DFT results

Within rev-vdW-DF2, the surface reaction Rh(MeNC(Me)NMe)(CO)2(a) → Rh(CH3NC(CH3)NCH2)(CO)2(a) + H(a) on Rh(111) with a preadsorbed C2H5 density of 5.1 nm⁻² (1.57 nm² cell, Me-amd: N,N'-dimethylacetamidinate) (remark: this method missed its lab check on clean surfaces' barriers; any barrier to entering the layer is left out) is found to have a transition-state energy referenced to the vapor-phase reactant of -0.53 eV.
O loss from MoOCl4* to give MoCl4* and O* on the Si-terminated (110) facet of Mo3Si already carrying 14.8 H adatoms per nm² (slab cell with a surface area of 1.35 nm²) was studied in r²SCAN+rVV10//rev-vdW-DF2 (remark: the same calculation in rev-vdW-DF2 missed its lab check on clean surfaces' barriers; the saddle has no imaginary mode on a rigid slab; the layer rearranges into a higher form than its reference, and a lower one may exist; any barrier to entering the layer is left out; the saddle is mainly another motion than the bond's breaking), where its transition-state energy referenced to the vapor-phase reactant equals -2.75 eV.
Within RPBE//rev-vdW-DF2, the reaction CH3CH(CH3)OH* → CH3CH(CH3)O* + H* on Mo(110) precovered with 10.7 F per nm² (1.12 nm² cell) (remark: the layer has a lower arrangement that the search missed; the barrier may be too high, as the path starts above the reactants' lowest state; any barrier to entering the layer is left out) is found to have a transition-state energy referenced to the vapor-phase reactant of 0.37 eV.
the reaction Ru(C2H5)Cp(CO)2* → Ru(C2H5)Cp(CO)* + CO* on Ru(0001) precovered with 10.1 O per nm² (slab cell with a surface area of 1.59 nm²) was studied in RPBE//rev-vdW-DF2 (remark: any barrier to entering the layer is left out), where its transition-state energy referenced to the vapor-phase reactant equals 1.73 eV.
Within RPBE//rev-vdW-DF2, the surface step Ir(acac)3* → Ir(acac)2* + acac* on a slab of Ir(211) carrying 5.5 preadsorbed CH3 per nm² (1.82 nm² cell, acac: acetylacetonate) is found to have a transition-state energy referenced to the vapor-phase reactant of 6.04 eV.
Within RPBE//rev-vdW-DF2, the decomposition of chemisorbed or physisorbed CH3CH(CH3)CH3 to surface-bound CH3C(CH3)CH3 and H on Al/Ru-terminated RuAl(110) is found to have a transition-state energy referenced to the vapor-phase reactant of 1.36 eV.